Q: What does G0W0 from r²SCAN, with spin-orbit coupling where it matters, at 300 K give for SrC2 (space group P3121) (start: r²SCAN, carriers: electrons)?
A: The density-of-states mass of the electrons by G0W0 is 1.33 mₑ.